First-principles data

the aqueous oxidation of the Ge-H bond of Ge(GeH3)(SiH3)2-H (a cluster model of SiGe) by peracetic acid, 3 further explicit waters, etchant at 1 mol/L, one-step oxidation by PBE0-D3(BJ)/SMD//B3LYP-D4 (remark: this method missed its lab check) -> free energy of the pre-reaction complex with respect to the isolated reactants at 25 °C 19.3 kJ/mol, Gibbs energy of activation Δ‡G at 25 °C referenced to the separated reactants (Ge–O and H–O bond making, Ge–H and O–O bond breaking) 90.7 kJ/mol, Gibbs free energy change from the separated reactants to the product complex at 25 °C -331.4 kJ/mol
aqueous oxidation of the Si-Si bond of Si(OH)3-SiH2PH2 (a cluster model of phosphorus-doped silicon) by HO2⁻, stepwise oxidation mechanism, 3 additional explicit waters, etchant concentration 1 mol/L by DLPNO-CCSD(T)/CBS//B3LYP-D4 plus ωB97M-V/SMD solvation (remark: this method missed its lab check) -> free energy of the pre-reaction complex with respect to the isolated reactants at 25 °C -17.2 kJ/mol, Gibbs free energy of the first transition state (Si-O bond formation) relative to the separated reactants at 25 °C 23.8 kJ/mol, Gibbs energy of the addition intermediate at 25 °C measured from the isolated reactants 1.1 kJ/mol, TS2 free energy relative to the sum of the isolated reactants (Si-O forms as Si-Si and O-O break with H transfer, T = 25 °C) 15.3 kJ/mol, Gibbs free energy change from the separated reactants to the product complex at 25 °C -568.4 kJ/mol
aqueous cleavage of the Si-Si bond of SiHF-Si on an edge of a ten-atom cage cut from silicon and capped with H, as on a (100) face (a cluster model of silicon) by acid hydrolysis with H3O⁺, explicit solvation by 3 further H2O, 1 mol dm⁻³ etchant, by an associative mechanism by PBE0-D3(BJ)/SMD//B3LYP-D4 (remark: this method missed its lab check; probably too high, as the hydronium must stay beside the bond) -> free energy of the pre-reaction complex with respect to the isolated reactants at 25 °C 32.1 kJ/mol, G_rel of the 1st TS (Si–O formation with 2-fold H transfer, 25 °C, separated reactants as reference) 128.3 kJ/mol, Gibbs energy of the addition intermediate at 25 °C measured from the isolated reactants 116.6 kJ/mol, TS2 free energy relative to the sum of the isolated reactants (Si-Si breaking, transfer of 2 H, T = 25 °C) 150.4 kJ/mol, Gibbs free energy change from the separated reactants to the product complex at 25 °C -15.1 kJ/mol
attack of F⁻(aq) that cleaves the Ge–O linkage in GeF3–OSi(OH)3 (a molecular model of germanium silicate), explicit solvation by 3 further H2O, 1 mol dm⁻³ etchant, by an associative mechanism by PBE0-D3(BJ)/SMD//B3LYP-D4 (remark: this method missed its lab check) -> free energy of the pre-reaction complex with respect to the isolated reactants at 25 °C 7.2 kJ/mol, relative Gibbs energy of intermediate 1 (adduct, 25 °C, separated reactants = 0) -73.8 kJ/mol, G_rel(TS2) at 25 °C (Ge–O bond making, isolated reactants = 0) -51.1 kJ/mol, relative Gibbs energy of the adduct INT2 (25 °C, separated reactants as zero) -81.7 kJ/mol, Gibbs energy ΔG of transition state 3 (involving 2 hydrogen transfers) at 25 °C referenced to the reactants at infinite separation -51.1 kJ/mol, G(INT3, adduct) − G(separated reactants) at 25 °C -63.0 kJ/mol
wet-etch reaction in which HF in water breaks the Si-Si bond of silicon modeled as a SiF3-SiH2F cluster, explicit solvation by 3 further H2O, 1 mol dm⁻³ etchant, by an associative mechanism by ωB97M-V/SMD//B3LYP-D4 (remark: this method missed its lab check) -> free energy of the pre-reaction complex with respect to the isolated reactants at 25 °C 5.6 kJ/mol, Gibbs energy of the first transition state relative to the separated reactants (Si-F forms, Si-O forms and H transfer, 25 °C) 31.1 kJ/mol, Gibbs energy of the addition intermediate at 25 °C measured from the isolated reactants 18.2 kJ/mol, free energy of the second transition state (Si–Si bond breaking with hydrogen transfer) with respect to the isolated reactants at 25 °C 90.3 kJ/mol, Gibbs free energy change from the separated reactants to the product complex at 25 °C -130.2 kJ/mol
the aqueous cleavage of the Si-C bond of SiF3-CH2Cl (a cluster model of a low-k film, as made or after a plasma) by HF2⁻, 3 further explicit waters, etchant at 1 mol/L, associative path by r2SCAN-D4/SMD//B3LYP-D4 (remark: this method missed its lab check) -> free energy of the pre-reaction complex with respect to the isolated reactants at 25 °C 24.6 kJ/mol, relative Gibbs energy of intermediate 1 (adduct, 25 °C, separated reactants = 0) -19.8 kJ/mol, G_rel of the second TS (H transfer and Si–F bond formation, 25 °C, zero at the isolated reactants) -2.0 kJ/mol, relative Gibbs energy of the adduct INT2 (25 °C, separated reactants as zero) -17.2 kJ/mol, Gibbs energy of the third transition state relative to the separated reactants (Si-C breaks and 2 H transfers, 25 °C) 55.6 kJ/mol, Gibbs free energy change from the separated reactants to the product complex at 25 °C -151.2 kJ/mol
wet-chemical oxidation of the Ge–Ge bond in the germanium model Ge(GeH3)(OH)2-GeH3 with aqueous Br2 as the oxidant, extra explicit H2O: 3, etchant: 1 mol/L, mechanism: one-step oxidation by LC-ωPBE-D3(BJ)/SMD//B3LYP-D4 (remark: this method missed its lab check) -> free energy of the pre-reaction complex with respect to the isolated reactants at 25 °C 27.0 kJ/mol, ΔG‡ relative to separated reactants for 2 Ge-Br bonds forming, Ge-Ge bond breaking and Br-Br bond breaking, 25 °C 95.2 kJ/mol, Gibbs free energy change from the separated reactants to the product complex at 25 °C -232.5 kJ/mol
Zr–O bond cleavage by HF in the zirconium silicate cluster model Zr(OSiH3)2(OH)-OSiH3 in aqueous solution, 3 extra explicit H2O, [etchant] = 1 M, incoming ligand coordinates to the metal first by ωB97M-V/SMD//B3LYP-D4 (remark: this method missed its lab check; includes the metal's uptake of water; the metal may hold too few waters; forms with a further bridge, which can be much lower, were left out) -> free energy of the pre-reaction complex with respect to the isolated reactants at 25 °C -47.1 kJ/mol, Gibbs free energy of the first transition state (Zr-F bond formation) relative to the separated reactants at 25 °C -5.9 kJ/mol, relative Gibbs energy of intermediate 1 (bond intact, new group other than H2O on the metal center, 25 °C, separated reactants = 0) -70.6 kJ/mol, ΔG(TS2, 2 H transfers) vs. separated reactants at 25 °C -35.1 kJ/mol, Gibbs free energy change at 25 °C from the separated reactants to the second intermediate, with the bond intact and a new non-water ligand on the metal center -48.2 kJ/mol, free energy at 25 °C of the third activated complex (cleavage of the Zr-O bond) with the separated reactants taken as zero -14.1 kJ/mol
splitting of the silicon–hydrogen bond of SiH(SiH3)F–H (a cluster mimicking silicon) by the F⁻ anion in water, explicit solvation by 3 further H2O, 1 mol dm⁻³ etchant, by an associative mechanism by PBE0-D3(BJ)/SMD//B3LYP-D4 (remark: this method missed its lab check) -> free energy of the pre-reaction complex with respect to the isolated reactants at 25 °C 30.2 kJ/mol, Gibbs energy of the addition intermediate at 25 °C measured from the isolated reactants 6.5 kJ/mol, Gibbs energy change from the separated reactants to transition state 2 (Si–H bond scission accompanied by hydrogen transfer) at 25 °C 83.9 kJ/mol, Gibbs free energy change from the separated reactants to the product complex at 25 °C -64.1 kJ/mol
aqueous cleavage of the Si-H bond of SiH2(CH3)-H (a cluster model of hydrogen-rich SiC or SiCO) by water, direct mechanism in pure water, no adduct, 3 extra explicit H2O by ωB97M-V/SMD//B3LYP-D4 (remark: this method missed its lab check) -> free energy of the pre-reaction complex with respect to the isolated reactants at 25 °C 18.0 kJ/mol, ΔG_TS relative to the free reactants at 25 °C (Si–O formed, Si–H broken, 4 H transferred) 138.8 kJ/mol, Gibbs free energy change from the separated reactants to the product complex at 25 °C -49.4 kJ/mol
the aqueous cleavage of the Si-Si bond of Si(OH)3-Si(OH)3 (a cluster model of silicon) by HF2⁻, 3 further explicit waters, etchant at 1 mol/L, associative path by r2SCAN-D4/SMD//B3LYP-D4 (remark: this method missed its lab check) -> free energy of the pre-reaction complex with respect to the isolated reactants at 25 °C -11.3 kJ/mol, Gibbs free energy of the first transition state (Si-F bond formation) relative to the separated reactants at 25 °C 19.8 kJ/mol, relative Gibbs energy of intermediate 1 (adduct, 25 °C, separated reactants = 0) 5.8 kJ/mol, ΔG(separated reactants → TS2) for Si–Si bond cleavage at 25 °C 66.7 kJ/mol, ΔG of the second intermediate vs. separated reactants (bond broken, new group bound to the center, 25 °C) 29.3 kJ/mol, Gibbs energy ΔG of transition state 3 (hydrogen transfer step) with respect to infinitely separated reactants at 25 °C 25.4 kJ/mol
the aqueous oxidation of the Si-Si bond of Si(OH)3-SiH2PH2 (a cluster model of phosphorus-doped silicon) by H2O2, 3 further explicit waters, etchant at 1 mol/L, multistep oxidation by PBE0-D3(BJ)/SMD//B3LYP-D4 (remark: this method missed its lab check) -> free energy of the pre-reaction complex with respect to the isolated reactants at 25 °C 20.5 kJ/mol, Gibbs free energy difference ΔG at 25 °C of transition state 1 (Si-O formation accompanied by H transfer) with respect to the sum of the isolated reactants 73.5 kJ/mol, relative Gibbs energy of intermediate 1 (adduct, 25 °C, separated reactants = 0) 67.6 kJ/mol, relative Gibbs energy of the adduct INT2 (25 °C, separated reactants as zero) 61.1 kJ/mol, Gibbs energy of the third transition state relative to the separated reactants (Si-O forms, Si-Si breaks, O-O breaks and 2 H transfers, 25 °C) 91.6 kJ/mol, Gibbs free energy change from the separated reactants to the product complex at 25 °C -514.3 kJ/mol
the aqueous cleavage of the Si-O bond of Si(OH)3-OSO2OH (a cluster model of SiO2 in sulfuric acid) by H3PO4 with H3O⁺, 3 further explicit waters, etchant at 1 mol/L, its parts already together, associative path by LC-ωPBE-D3(BJ)/SMD//B3LYP-D4 (remark: this method missed its lab check) -> free energy of the pre-reaction complex with respect to the isolated reactants at 25 °C -16.7 kJ/mol, Gibbs free energy difference ΔG at 25 °C of transition state 1 (Si-O formation accompanied by H transfer) with respect to the sum of the isolated reactants 28.0 kJ/mol, relative Gibbs energy of intermediate 1 (adduct, 25 °C, separated reactants = 0) 14.5 kJ/mol, ΔG of TS2 vs. separated reactants (H transfer, 25 °C) 10.5 kJ/mol, relative Gibbs energy of the adduct INT2 (25 °C, separated reactants as zero) 3.2 kJ/mol, free energy at 25 °C of the third activated complex (cleavage of the Si-O bond) with the separated reactants taken as zero 7.7 kJ/mol
the aqueous cleavage of the Si-C bond of Si(OH)3-C6H5 (a cluster model of a low-k film, as made or after a plasma) by HF, 3 further explicit waters, etchant at 1 mol/L, direct path with no adduct by ωB97M-V/C-PCM//B3LYP-D4 (remark: this method missed its lab check) -> free energy of the pre-reaction complex with respect to the isolated reactants at 25 °C 16.5 kJ/mol, ΔG(TS1) vs. separated reactants (H transfer, 25 °C) 133.7 kJ/mol, Gibbs energy change on forming the intermediate (bond not yet broken) from the isolated reactants at 25 °C 106.9 kJ/mol, Gibbs energy of the second transition state relative to the separated reactants (Si-F forms and Si-C breaks, 25 °C) 124.8 kJ/mol, Gibbs free energy change from the separated reactants to the product complex at 25 °C -94.1 kJ/mol
aqueous cleavage of the Si-O bond of SiH(SiH3)2-OH (a cluster model of silicon) by OH⁻, explicit solvation by 3 further H2O, 1 mol dm⁻³ etchant, by an associative mechanism by r2SCAN-D4/SMD//B3LYP-D4 (remark: this method missed its lab check) -> free energy of the pre-reaction complex with respect to the isolated reactants at 25 °C -18.6 kJ/mol, Gibbs free energy of the first transition state (Si-O bond formation) relative to the separated reactants at 25 °C 31.9 kJ/mol, Gibbs energy of the addition intermediate at 25 °C measured from the isolated reactants 17.1 kJ/mol, free-energy change from the separated reactants to the second transition state (Si–O bond scission accompanied by hydrogen transfer) at 25 °C 34.4 kJ/mol, Gibbs free energy change from the separated reactants to the product complex at 25 °C -19.3 kJ/mol
Si-Si bond cleavage in SiF3-SiH2SiH3 (a cluster model of silicon) by HF2⁻ in aqueous solution, explicit solvation by 3 further H2O, 1 mol dm⁻³ etchant, by an associative mechanism by ωB97M-V/SMD//B3LYP-D4 (remark: this method missed its lab check) -> free energy of the pre-reaction complex with respect to the isolated reactants at 25 °C 16.7 kJ/mol, relative Gibbs energy of intermediate 1 (adduct, 25 °C, separated reactants = 0) -16.8 kJ/mol, G_rel of the second TS (H transfer and Si–F bond formation, 25 °C, zero at the isolated reactants) 2.0 kJ/mol, relative Gibbs energy of the adduct INT2 (25 °C, separated reactants as zero) -12.7 kJ/mol, Gibbs energy of the third transition state relative to the separated reactants (Si-Si breaks and H transfer, 25 °C) 35.4 kJ/mol, Gibbs free energy change from the separated reactants to the product complex at 25 °C -155.1 kJ/mol
Zr–O bond cleavage in Zr(OH)3-OZr(OH)3 (a cluster model of ZrO2) by F⁻ in aqueous solution, 4 extra explicit H2O, [etchant] = 1 M, incoming ligand coordinates to the metal first by r2SCAN-D4/SMD//B3LYP-D4 (remark: this method missed its lab check; includes the metal's uptake of water; the metal may hold too few waters; forms with a further bridge, which can be much lower, were left out) -> free energy of the pre-reaction complex with respect to the isolated reactants at 25 °C -72.8 kJ/mol, Gibbs free energy of the first transition state (Zr-F bond formation) relative to the separated reactants at 25 °C -46.8 kJ/mol, Gibbs energy with respect to the infinitely separated reactants of the intermediate with the bond intact and a new group other than water coordinated to the metal at 25 °C -110.8 kJ/mol, Gibbs energy at 25 °C of the second transition state, where the zirconium–oxygen bond breaks, referenced to infinitely separated reactants -66.1 kJ/mol, Gibbs free energy change from the separated reactants to the product complex at 25 °C -93.8 kJ/mol
aqueous H2O2 oxidation of the Si-C bond in a Si(OH)F2-CH3 cluster representing low-k SiCOH, stepwise oxidation mechanism, 3 additional explicit waters, etchant concentration 1 mol/L by LC-ωPBE-D3(BJ)/SMD//B3LYP-D4 (remark: this method missed its lab check) -> free energy of the pre-reaction complex with respect to the isolated reactants at 25 °C 26.6 kJ/mol, Gibbs energy of the addition intermediate at 25 °C measured from the isolated reactants 61.5 kJ/mol, G(TS2) − G(separated reactants), C–O forming, Si–C breaking, O–O breaking, H transfer, 25 °C 168.4 kJ/mol, Gibbs free energy change from the separated reactants to the product complex at 25 °C -308.9 kJ/mol
Si(NH2)3-NH2 + H3O⁺ acid hydrolysis reaction in water (Si–N cleavage, silicon nitride cluster model), explicit solvation by 6 further H2O, 1 mol dm⁻³ etchant, by an associative mechanism by ωB97M-V/C-PCM//B3LYP-D4 (remark: this method missed its lab check) -> free energy of the pre-reaction complex with respect to the isolated reactants at 25 °C -25.8 kJ/mol, Gibbs free energy of the first transition state (Si-O bond formation) relative to the separated reactants at 25 °C -1.5 kJ/mol, relative Gibbs energy of intermediate 1 (adduct, 25 °C, separated reactants = 0) -23.0 kJ/mol, relative Gibbs energy of the adduct INT2 (25 °C, separated reactants as zero) -7.5 kJ/mol, G(INT3, adduct) − G(separated reactants) at 25 °C -84.4 kJ/mol, fourth transition-state free energy with respect to infinitely separated reactants (silicon–nitrogen bond cleavage, 25 °C) -57.3 kJ/mol
H2PO4⁻-promoted Si–O bond hydrolysis of the SiO2 cluster model Si(OSiH3)3-OH in water, explicit solvation by 3 further H2O, 1 mol dm⁻³ etchant, by an associative mechanism by r2SCAN-D4/SMD//B3LYP-D4 (remark: this method missed its lab check) -> free energy of the pre-reaction complex with respect to the isolated reactants at 25 °C 12.6 kJ/mol, Gibbs free energy of the first transition state (Si-O bond formation) relative to the separated reactants at 25 °C 51.9 kJ/mol, relative Gibbs energy of intermediate 1 (adduct, 25 °C, separated reactants = 0) 46.4 kJ/mol, ΔG of TS2 vs. separated reactants (H transfer, 25 °C) 46.7 kJ/mol, relative Gibbs energy of the adduct INT2 (25 °C, separated reactants as zero) 48.3 kJ/mol, G(INT3, adduct) − G(separated reactants) at 25 °C 47.4 kJ/mol
the aqueous cleavage of the Si-O bond of Si(OH)3-OSi(OH)3 (a cluster model of SiO2) by HF, 3 further explicit waters, etchant at 1 mol/L, associative path by PBE0-D3(BJ)/SMD//B3LYP-D4 (remark: this method missed its lab check) -> free energy of the pre-reaction complex with respect to the isolated reactants at 25 °C 4.1 kJ/mol
the aqueous oxidation of the Si-Si bond of SiH(SiH3)(OH)-SiH3 (a cluster model of silicon) by H2O2 with NH3, 3 further explicit waters, etchant at 1 mol/L, its parts already together, multistep oxidation by r2SCAN-D4/SMD//B3LYP-D4 (remark: this method missed its lab check) -> free energy of the pre-reaction complex with respect to the isolated reactants at 25 °C 10.7 kJ/mol, Gibbs free energy difference ΔG at 25 °C of transition state 1 (Si-O formation accompanied by H transfer) with respect to the sum of the isolated reactants 33.1 kJ/mol, Gibbs energy of the addition intermediate at 25 °C measured from the isolated reactants 24.4 kJ/mol, TS2 free energy relative to the sum of the isolated reactants (Si-O forms as Si-Si and O-O break with H transfer, T = 25 °C) 19.6 kJ/mol, Gibbs free energy change from the separated reactants to the product complex at 25 °C -502.6 kJ/mol
Si-C bond oxidation in Si(OH)F2-CH3 (cluster model of a low-k organosilicate) by HO2⁻, aqueous phase, stepwise oxidation mechanism, 3 additional explicit waters, etchant concentration 1 mol/L by r2SCAN-D4/SMD//B3LYP-D4 (remark: this method missed its lab check) -> free energy of the pre-reaction complex with respect to the isolated reactants at 25 °C -22.2 kJ/mol, Gibbs free energy of the first transition state (Si-O bond formation) relative to the separated reactants at 25 °C 17.5 kJ/mol, Gibbs energy of the addition intermediate at 25 °C measured from the isolated reactants -10.1 kJ/mol, Gibbs energy of the second transition state relative to the separated reactants (C-O forms, Si-C breaks and O-O breaks, 25 °C) 33.8 kJ/mol, Gibbs free energy change from the separated reactants to the product complex at 25 °C -357.5 kJ/mol
oxidation of the Ge–H bond in the SiGe cluster model Ge(SiH3)2(OH)–H by H2O2 in aqueous solution, stepwise oxidation mechanism, 3 additional explicit waters, etchant concentration 1 mol/L by ωB97M-V/SMD//B3LYP-D4 (remark: this method missed its lab check) -> free energy of the pre-reaction complex with respect to the isolated reactants at 25 °C 20.4 kJ/mol, G_rel of the 1st TS (Ge–O formation with 3-fold H transfer, 25 °C, separated reactants as reference) 102.8 kJ/mol, Gibbs energy of the addition intermediate at 25 °C measured from the isolated reactants 93.6 kJ/mol, Gibbs free energy change from the separated reactants to the product complex at 25 °C -362.6 kJ/mol
the aqueous cleavage of the Si-Ge bond of SiH(OH)2-GeH3 (a cluster model of SiGe) by water (helped by NH3), 3 further explicit waters, etchant at 1 mol/L, associative path by r2SCAN-D4/SMD//B3LYP-D4 (remark: this method missed its lab check) -> free energy of the pre-reaction complex with respect to the isolated reactants at 25 °C 2.3 kJ/mol, Gibbs free energy difference ΔG at 25 °C of transition state 1 (Si-O formation accompanied by H transfer) with respect to the sum of the isolated reactants 44.0 kJ/mol, relative Gibbs energy of intermediate 1 (adduct, 25 °C, separated reactants = 0) 34.2 kJ/mol, ΔG of the second intermediate vs. separated reactants (bond broken, new group bound to the center, 25 °C) -13.7 kJ/mol, Gibbs energy ΔG of transition state 3 (hydrogen transfer step) with respect to infinitely separated reactants at 25 °C -8.5 kJ/mol, Gibbs free energy change from the separated reactants to the product complex at 25 °C -82.3 kJ/mol
the aqueous oxidation of the Si-H bond of Si(CH3)3-H (a cluster model of hydrogen-rich SiC or SiCO) by H2O2, 3 further explicit waters, etchant at 1 mol/L, one-step oxidation by PBE0-D3(BJ)/SMD//B3LYP-D4 (remark: this method missed its lab check) -> free energy of the pre-reaction complex with respect to the isolated reactants at 25 °C 26.3 kJ/mol, free energy of activation relative to isolated reactants at 25 °C for silicon–oxygen and hydrogen–oxygen bond formation with silicon–hydrogen and oxygen–oxygen bond cleavage and transfer of 4 H 130.1 kJ/mol, Gibbs free energy change from the separated reactants to the product complex at 25 °C -417.2 kJ/mol
Ti-O bond-breaking step in wet etching of TiO2 (modeled by the Ti(OH)3-OTi(OH)3 cluster) by liquid water, model with 6 extra explicit waters, bond hydrolysis in pure water by ωB97M-V/C-PCM//B3LYP-D4 (remark: this method missed its lab check; includes the metal's uptake of water; the metal may hold too few waters; forms with a further bridge, which can be much lower, were left out) -> free energy of the pre-reaction complex with respect to the isolated reactants at 25 °C -12.7 kJ/mol, ΔG_TS relative to the free reactants for Ti–O bond scission at 25 °C 27.6 kJ/mol, Gibbs free energy change from the separated reactants to the product complex at 25 °C 30.5 kJ/mol
Si-N cleavage reaction in the SiN_x wet etch by aqueous H3PO4 (model cluster SiF3-N(SiH3)2), explicit solvation by 2 further H2O, 1 mol dm⁻³ etchant, by an associative mechanism by ωB97M-V/SMD//B3LYP-D4 (remark: this method missed its lab check) -> free energy of the pre-reaction complex with respect to the isolated reactants at 25 °C 23.8 kJ/mol, Gibbs free energy of the first transition state (Si-O bond formation) relative to the separated reactants at 25 °C 37.0 kJ/mol, relative Gibbs energy of intermediate 1 (adduct, 25 °C, separated reactants = 0) 25.9 kJ/mol, relative Gibbs energy of the adduct INT2 (25 °C, separated reactants as zero) 23.6 kJ/mol, Gibbs energy ΔG of transition state 3 (involving 2 hydrogen transfers) at 25 °C referenced to the reactants at infinite separation 33.9 kJ/mol, G(INT3, adduct) − G(separated reactants) at 25 °C 13.2 kJ/mol
the aqueous cleavage of the Ga-As bond of Ga(OH)2(H2O)-AsH2 (a cluster model of GaAs) by HF, no further explicit waters, etchant at 1 mol/L, a path on which the metal first binds the new group by ωB97M-V/C-PCM//B3LYP-D4 (remark: this method missed its lab check; includes the metal's uptake of water; the metal may hold too few waters) -> free energy of the pre-reaction complex with respect to the isolated reactants at 25 °C -6.6 kJ/mol, first-step Gibbs energy barrier relative to the infinitely separated reactants (Ga–F bond making, Ga–O bond breaking and H transfer, 25 °C) 22.8 kJ/mol, relative Gibbs energy of intermediate 1 (bond intact, new group other than H2O on the metal center, 25 °C, separated reactants = 0) -42.1 kJ/mol, ΔG(TS2, 2 H transfers) vs. separated reactants at 25 °C 58.4 kJ/mol, Gibbs free energy change at 25 °C from the separated reactants to the second intermediate, with the bond intact and a new non-water ligand on the metal center 12.7 kJ/mol, Gibbs free energy change from the separated reactants to the product complex at 25 °C -7.2 kJ/mol
SiGe oxide etching by HF2⁻(aq) (cluster Ge(OH)3-OSiH3, Ge-O bond broken), +1 explicit H2O, [etchant] = 1 M, associative route by ωB97M-V/SMD//B3LYP-D4 (remark: this method missed its lab check; with so few waters the separated reactants lie too high, so the etchant seems too reactive) -> free energy of the pre-reaction complex with respect to the isolated reactants at 25 °C 10.1 kJ/mol, Gibbs free energy of the first transition state (Ge-F bond formation) relative to the separated reactants at 25 °C 15.7 kJ/mol, Gibbs energy of the addition intermediate at 25 °C measured from the isolated reactants 3.5 kJ/mol, free-energy change from the separated reactants to the second transition state (Ge–O bond scission accompanied by hydrogen transfer) at 25 °C 21.2 kJ/mol, Gibbs free energy change from the separated reactants to the product complex at 25 °C -10.9 kJ/mol
Si–Si bond cleavage in the SiGe cluster model Si(OH)3-Si(GeH3)3 by F⁻ in aqueous solution, explicit solvation by 3 further H2O, 1 mol dm⁻³ etchant, by an associative mechanism by ωB97M-V/C-PCM//B3LYP-D4 (remark: this method missed its lab check) -> free energy of the pre-reaction complex with respect to the isolated reactants at 25 °C 7.2 kJ/mol, Gibbs free energy of the first transition state (Si-F bond formation) relative to the separated reactants at 25 °C 40.0 kJ/mol, relative Gibbs energy of intermediate 1 (adduct, 25 °C, separated reactants = 0) 24.6 kJ/mol, ΔG(separated reactants → TS2) for Si–Si bond cleavage at 25 °C 24.2 kJ/mol, ΔG of the second intermediate vs. separated reactants (bond broken, new group bound to the center, 25 °C) -10.7 kJ/mol, Gibbs energy ΔG of transition state 3 (hydrogen transfer step) with respect to infinitely separated reactants at 25 °C 12.0 kJ/mol
aqueous-phase Ge–O bond scission by F⁻ in the Ge(OH)3-OSiH3 model cluster for the oxide of SiGe, explicit solvation by 6 further H2O, 1 mol dm⁻³ etchant, by an associative mechanism by ωB97M-V/C-PCM//B3LYP-D4 (remark: this method missed its lab check) -> free energy of the pre-reaction complex with respect to the isolated reactants at 25 °C 1.6 kJ/mol, Gibbs free energy of the first transition state (Ge-F bond formation) relative to the separated reactants at 25 °C 20.3 kJ/mol, Gibbs energy of the addition intermediate at 25 °C measured from the isolated reactants -10.1 kJ/mol, Gibbs energy at 25 °C of the second transition state, where the germanium–oxygen bond breaks, referenced to infinitely separated reactants 45.8 kJ/mol, Gibbs free energy change from the separated reactants to the product complex at 25 °C 6.5 kJ/mol